Within r²SCAN+rVV10, the reaction Al-N + H2 → Al-H + H-N of one molecule with one Al-N bond in amorphous Al3O3N (at one 1.97 Å bond picked as typical, with the attacked Al bonded to 3 O and 2 N, and the leaving N to 4 Al at angles of 88°, 98° and 124° to the bond, with the molecule beside it, before it reacts) (remark: a learned potential made the glass; other bonds change too) is found to have a Bader atomic charge Q of the attacked aluminum centre of 2.46 e, a leaving N Bader charge of -2.37 e, a Bader effective charge of the attacking H atom from the molecule of -0.11 e and a Bader charge on the transferred H atom of 0.04 e.
The reaction Al-N + H2S → Al-SH + H-N of one molecule with one Al-N bond in a-AlN (representative Al–N bond of 1.9 Å, attacked Al 4-coordinated by N, leaving N bonded to 4 Al at 112°, 116° and 121° to the bond, pristine glass before the molecule arrives) was studied in r²SCAN+rVV10 (remark: a learned potential made the glass), where its Bader atomic charge Q of the attacked aluminum centre equals 2.41 e and its leaving N Bader charge equals -2.40 e.